DFT results

Task: estimate the MS-PBEl result for Ti2Mo2SSe7 in P3m1.
Answer: electronic DOS in a window of about ±0.4 eV centered on the Fermi energy 0.245 states/eV per atom

Task: estimate the PBEsol+U result for the (010) facet of BeZnTe2 in Pna21 (film thickness 16.5 Å) (remark: doubtful: it includes the strain energy of another functional's geometry).
Answer: E_surf 0.38 J/m2

Task: estimate the r2SCAN+rVV10 result for Nb3CoC4 in Pm-3m (remark: doubtful: it includes the strain energy of another functional's geometry).
Answer: enthalpy of mixing ΔH_mix from the Fm-3m end members NbC and CoC 67.90 meV per atom

Task: estimate the DFT (PBEsol) result for Zr-site Mn (Mn_Zr) in Zr3Ta2Ge3 in P63/mcm (on 1 of 12 sublattice sites).
Answer: electronic DOS in a window of about ±0.4 eV centered on the Fermi energy 0.559 states/eV per atom, degree of spin polarisation around EF -2.94 %, total magnetization of the cell 4.141 μB and maximum atom-resolved spin moment 3.485 μB

Q: What does DFT-LDA give for H substituting for O in BaCu2O2 in I41/amd (25% H)?
A: The calculated largest Eg near the Fermi energy is 1.339 eV and the calculated energy of the lowest unoccupied state relative to the highest occupied state is 0.000 eV.

Q: What does HSE06 hybrid DFT give for ScMo2Al2In2 in Imm2?
A: The E_f is -0.15 eV atom⁻¹.

Q: What does r2SCAN meta-GGA give for the (11-20) facet of MnFeNi2 in R3m (film thickness 7.3 Å) (remark: doubtful)?
A: The electron work function is 3.97 eV.

Task: estimate the MS-B86bl result for a neutral vanadium-on-Ta antisite in TaVAl in Imma (36 atoms per supercell).
Answer: electronic DOS in a window of about ±0.4 eV centered on the Fermi energy 0.816 states/eV per atom

Task: estimate the WC result for Ag10Te4SeS in C2.
Answer: electronic DOS in a window of about ±0.4 eV centered on the Fermi energy 0.380 states/eV per atom

Task: estimate the DFT-LDA result for the (001) surface of AuAl8 in I4/mmm (6.0 Å film) (remark: doubtful).
Answer: electronic DOS in a window of about ±0.2 eV centered on the Fermi energy 0.395 states/eV per atom

Q: What does WC give for Cu-site Rh (Rh_Cu) in SrCu2O2 in I41/amd (on 1 of 12 sublattice sites) (remark: doubtful: the moment doesn't fit the electron count, so bands are partly filled on this k-mesh)?
A: The total magnetization of the cell is 1.34 μB and the maximum atom-resolved spin moment is 0.703 μB.

Q: What does HSE06 hybrid DFT give for a neutral vacancy on the Au sublattice (V_Au) (14-fold site) in Mg2Au4CuSn in R-3m (supercell size: 32 atoms, reference: pure elements) (remark: doubtful: it includes the strain energy of another functional's geometry)?
A: The E_f is 0.35 eV.

Q: What does r2SCAN meta-GGA give for a neutral Ag-on-Ge antisite in AuAg2GeSe4 in I-4 (32-atom cell)?
A: The average outward movement of the atoms coordinating the defect site is 0.140 Å and the greatest distance moved by any host atom is 0.280 Å.

Q: What does r2SCAN+SOC give for TaWN2 in Cmc21?
A: The electronic DOS in a window of about ±0.2 eV centered on the Fermi energy is 0.397 states/eV per atom.

Task: estimate the r2SCAN meta-GGA result for CsTlCu2Cl4 in I222.
Answer: E_f -1.15 eV atom⁻¹

Q: What does LC-ωPBE give for ScSb3Se4TeS in Pm (remark: doubtful: it includes the strain energy of another functional's geometry)?
A: The enthalpy of mixing ΔH_mix from the Pm end members ScSb3Se4Te2 and ScSb3Se4S2 is -3.064 meV per atom.

Task: estimate the DFT (PBEsol) result for the (001) facet of Nb3WMo8 in Immm (film thickness 4.7 Å).
Answer: E_surf 3.84 J/m2

Q: What does r2SCAN+D3(BJ) give for a neutral As vacancy (site 3 of 4) in As8Te3 in C2/m (33-atom cell)?
A: The average outward movement of the atoms coordinating the defect site is -0.011 Å and the greatest distance moved by any host atom is 0.331 Å.

Q: What does rMS-RPBEl give for the (10-10) facet of YZrP2 in R-3m (film thickness 7.7 Å)?
A: The calculated Eg is 0.00 eV.

Q: What does PET-OMat-S (machine-learned potential) give for In substituting for Tl in LuTlS2 in R-3m (1 in 7)?
A: The energy of substitution is 0.33 eV.

Q: What does r2SCAN meta-GGA give for ordered Sn0.2Si0.8C in R3m?
A: The calculated largest Eg near the Fermi energy is 1.158 eV and the calculated energy of the lowest unoccupied state relative to the highest occupied state is 1.158 eV.

Q: What does r2SCAN meta-GGA give for the (100) facet of CaNi4Sn6 in I-42m (film thickness 10.1 Å)?
A: The electron work function is 4.31 eV.

Q: What does PET-OMat-S (machine-learned potential) give for Sr4Mg2BiP3 in Cm?
A: The Voigt–Reuss–Hill shear modulus is 24.12 GPa, the aggregate Young's modulus Y (VRH) is 60.02 GPa, the maximum zone-centre vibrational frequency of the computational cell is 298.8 1/cm, the enthalpy of mixing ΔH_mix from the Cmc21 end members Sr2MgBi2 and Sr2MgP2 is 19.91 meV per atom, the VRH Poisson's ratio is 0.244 and the longitudinal acoustic velocity (polycrystalline average) is 4.245 km/s.

Task: estimate the r2SCAN meta-GGA result for a neutral B interstitial in Zr3Pt2PdZn3 in P31m (27-atom cell).
Answer: electronic DOS in a window of about ±0.4 eV centered on the Fermi energy 0.542 states/eV per atom